AlVO4 (F-43m), Ge_Al center, doped with 25% germanium / HSE06 / computed largest eigenvalue gap in the neighborhood of the Fermi level 3.212 eV / computed highest occupied to lowest unoccupied eigenvalue gap 0.253 eV / cell spin magnetic moment 1 μB / maximum spin magnetic moment on a single atom 0.236 μB
portlandite CaH2O2, neutral Vac_H center, 45-atom simulation cell, with respect to the elemental phases / LDA (remark: doubtful: it includes the strain energy of another functional's geometry) / E_f 3.62 eV
(11-20)-oriented Ti2GaC surface (R3m), film thickness 4.6 Å / HSE06 (remark: doubtful: it includes the strain energy of another functional's geometry) / surface energy per unit area 2.56 J m⁻²
ZrTiAs2Te2 (Imm2) / r2SCAN+SOC / near-Fermi-level density of states (DOS, window half-width ≈ 0.4 eV) 0.213 states/eV per atom
Ba2TaNbO6 (Fm-3m) / mBEEF / spectral reflectance at 589 nm 28.52 % / RI at 589 nm 0.447 / 589 nm extinction coefficient 0.639 / RI at 193 nm 2.188 / 193 nm extinction coefficient 1.413
FePt3Ga (C2/c) / PBEsol / average volume per atom 14.3 A^3/atom
Pb2CdSnSe4 (R-3m), neutral Pb_Sn center, supercell of 32 atoms / SCAN0 / computed largest eigenvalue gap in the neighborhood of the Fermi level 1.355 eV / computed highest occupied to lowest unoccupied eigenvalue gap 1.355 eV
ScSbS3 (P2_1/m) / rev-vdW-DF2 / average volume per atom 23.1 A^3/atom
(100)-oriented Pd3Cu7 surface (C2/m), film thickness 6.4 Å / PBEsol / surface energy per unit area 1.96 J m⁻²
MgTi (P4/nmm), Zn_Mg center, on 1 of 18 sublattice sites / PBEsol / near-Fermi-level density of states (DOS, window half-width ≈ 0.4 eV) 0.674 states/eV per atom
Y2Pt3AuAl4 (P-4m2), neutral Au interstitial, 30-atom cell, from the pure elements / r2SCAN+rVV10 (remark: doubtful: a label or description may not fit the structure that was computed) / E_f 1.56 eV
CaAgF3 (R3c) / PBEsol / stiffness matrix element C33 56.09 GPa / stiffness matrix element C44 20.83 GPa / Poisson's ratio (Hill) 0.377 / longitudinal sound velocity v_l (polycrystalline) 4.338 km/s / S-wave velocity of the polycrystalline material 1.929 km/s / Debye temperature Θ_D from the average sound velocity 260.6 K
Mg2CdZn2Se5 (Imm2), Sb_Se center (next to 3 Mg and 1 Zn), doped with 10% antimony / r2SCAN (remark: doubtful) / cell parameter a 4.090 Å / b-axis length 21.06 Å / lattice parameter c 6.027 Å
(100)-oriented Pb4STe3 surface (C2/m), film thickness 21.8 Å / PBEsol / conduction band minimum below the vacuum level 4.45 eV
tetragonal WO3 (P4/nmm), Re_W center, on 1 of 8 sublattice sites / PBEsol (remark: doubtful: two programs disagree under PBEsol) / energy of substitution 2.37 eV
Ti4Nb3N7 (C2/m), neutral Vac_N center (site 2 of 4), supercell of 42 atoms / r2SCAN / mean outward relaxation of the nearest neighbours around the defect 0.032 Å / largest displacement magnitude among host-lattice atoms 0.137 Å
Ca5InGa2 (Fmmm), neutral In_Ca center (14-fold site), 32-atom simulation cell, with respect to the elemental phases / PET-OMat-S (machine-learned potential) / E_f -0.10 eV
InGa5P2As4 (Pm) / PET-OMat-S (machine-learned potential) / ΔH_f -0.32 eV/atom
(100)-oriented SrFeB surface (P4/nmm), film thickness 3.7 Å / HSE06 / near-Fermi-level density of states (DOS, window half-width ≈ 0.2 eV) 0.398 states/eV per atom / DOS spin polarization near E_F 39.09 %
Hf2Au2In (P4_2/mnm), Sn_In center, on 1 of 8 sublattice sites / PBEsol / energy of substitution 0.15 eV
Y4Zn3Ga (R-3m), neutral Y vacancy (next to 1 Ga and 7 Zn), 32-atom cell / vdW-DF-C09 / near-Fermi-level density of states (DOS, window half-width ≈ 0.4 eV) 0.845 states/eV per atom
(11-20)-oriented LiTaO2 surface (P6_3/mmc), film thickness 5.8 Å / TASK / ionization potential 2.28 eV
(100)-oriented Co3Pd surface (I4/mmm), film thickness 5.4 Å / HSE06 (remark: doubtful: it includes the strain energy of another functional's geometry) / surface energy per unit area 1.43 J m⁻²
Ba2CrO3F (P4/nmm), (100) surface, 3.9 Å film / r2SCAN+rVV10 / maximum spin magnetic moment on a single atom 2.389 μB
SrRu2IrGa4 (R-3m), neutral Sr vacancy, 32-atom cell / optB88-vdW / near-Fermi-level density of states (DOS, window half-width ≈ 0.4 eV) 0.563 states/eV per atom
Al4CN2O (I-42m) / DD-r2SCANH / computed largest eigenvalue gap in the neighborhood of the Fermi level 3.855 eV / computed highest occupied to lowest unoccupied eigenvalue gap 3.855 eV
TiNi2SiGe (Fmm2) / r2SCAN / near-Fermi-level density of states (DOS, window half-width ≈ 0.4 eV) 0.685 states/eV per atom
Ba2Rh5Ge4 (Fmmm), neutral N_i center, 33-atom simulation cell, with respect to the elemental phases / r2SCAN / E_f 0.38 eV
VCr4Al (F-43m), Mn_Cr center, on 1 of 16 sublattice sites / r2SCAN / near-Fermi-level density of states (DOS, window half-width ≈ 0.4 eV) 0.541 states/eV per atom
(110)-oriented Cu2CdSiS2Se2 surface (Fmm2), film thickness 11.1 Å / r2SCAN / computed bandgap 0.78 eV
(100)-oriented Zr2N2O surface (I4/mmm), film thickness 8.0 Å / r2SCAN+rVV10 / ionization potential 4.91 eV
MnAlSi (I4mm) / vdW-DF-C09 / computed direct gap E_g,dir 0.765 eV